Simulation summary

* TiN (100) surface, no adsorbates, etch step *NH + HBr(g) → Br (on 1 Ti) + *NH-H (HBr splitting its H-Br bond; once the site has reacted with 1 HBr), 1.16 nm² cell: r²SCAN+rVV10 N-H separation at the saddle point (bond formed in the reaction) 1.58 Å, Br-H separation at the saddle point (bond broken in the reaction) 1.58 Å, lower-bound estimate of the imaginary harmonic frequency at the transition state 368 cm-1
* AlN(10-10) with NH2 and H coadsorbed on all surface Al and N sites, respectively (one per site), reaction N-AlMeCl* + NH2 → N-AlCl(CH2)* + NH3 (hydrogen abstraction by a radical; following N-H* + AlMe2Cl → N-AlMeCl* + CH4; the grafted Al is bonded to one N and one NH2 of the surface), 0.93 nm² cell: r²SCAN+rVV10 TS bond length of the new N-H bond 1.36 Å, TS bond length of the scissile C-H bond 1.25 Å, lower bound on the imaginary barrier frequency ω‡ 1119 cm-1
* Cu (111), bare, reaction toluidine → C7H8N* + H* (by N-H scission; toluidine = p-toluidine), 0.88 nm² cell: r²SCAN+rVV10 d_TS(N–H) of the bond cleaved in the reaction 1.63 Å, minimum possible magnitude of the transition state's imaginary frequency 1066 cm-1
* GaN(10-10) with NH2 and H coadsorbed on all surface Ga and N sites, respectively (one per site), reaction N-GaMe2* + NH2 → N-GaMe(CH2)* + NH3 (hydrogen abstraction by a radical; following N-H* + GaMe3 → N-GaMe2* + CH4; the grafted Ga is bonded to one N and one NH2 of the surface), 0.99 nm² cell: r²SCAN+rVV10 TS bond length of the new N-H bond 1.38 Å, TS bond length of the scissile C-H bond 1.25 Å, lower bound on the imaginary barrier frequency ω‡ 1061 cm-1
* Rh (111), bare, reaction aniline → NHPh* + H* (by N-H scission), 0.99 nm² cell: r²SCAN+rVV10 (remark: r2SCAN+rVV10's magnetism here may be an artefact) d_TS(N–H) of the bond cleaved in the reaction 1.45 Å, minimum possible magnitude of the transition state's imaginary frequency 1159 cm-1, ZPE contribution to the energy of the transition state measured from the separated reactants -0.24 eV
* Ru(0001)-(1×1)-H with H in fcc sites, reaction aniline → NHPh* + H* (by N-H scission), 1.01 nm² cell: r²SCAN+rVV10 d_TS(N–H) of the bond cleaved in the reaction 1.73 Å, minimum possible magnitude of the transition state's imaginary frequency 586 cm-1, ZPE contribution to the energy of the transition state measured from the separated reactants -0.19 eV
* α-cristobalite SiO2(101) with 4.9 single silanols per nm², reaction O-GaMe2* + NH2 → O-GaMe(CH2)* + NH3 (hydrogen abstraction by a radical; following O-H* + GaMe3 → O-GaMe2* + CH4; the grafted Ga is bonded to one O and one OH of the surface), 1.63 nm² cell: r²SCAN+rVV10 TS bond length of the new N-H bond 1.32 Å, TS bond length of the scissile C-H bond 1.28 Å, lower bound on the imaginary barrier frequency ω‡ 1338 cm-1
* W (110), bare, reaction toluidine → C7H8N* + H* (by N-H scission; toluidine = p-toluidine), 1.13 nm² cell: r²SCAN+rVV10 d_TS(N–H) of the bond cleaved in the reaction 1.38 Å, minimum possible magnitude of the transition state's imaginary frequency 1383 cm-1
* a-Si3N4 (4.3 F nm⁻², 4.3 NH nm⁻²), etch step (*N)SiF3 + H(g) → *NH + SiF3(g) (H• breaking the last Si-N back bond, from the N side; once the site has reacted with 2 HF), at a site with one Si that starts bonded to F at 1.57, F at 1.58, F at 1.58 and N at 1.67 Å, whose 1.67 Å bond breaks, 1.16 nm² cell: r²SCAN+rVV10 (remark: one patch of a glass that a learned potential made; one site of one small amorphous model; the surface is metastable, as it has a lower form) N-H distance at the transition state (a bond that the reaction forms) 1.29 Å, scissile Si–N bond length in the transition structure 1.94 Å, TS imag. freq. (lower limit) 1262 cm-1
* bare Mo(110), reaction FC6H4NH2 → C6H5FN* + H* (by N-H scission), 1.12 nm² cell: r²SCAN+rVV10 d_TS(N–H) of the bond cleaved in the reaction 1.41 Å, minimum possible magnitude of the transition state's imaginary frequency 1376 cm-1, ZPE contribution to the energy of the transition state measured from the separated reactants -0.29 eV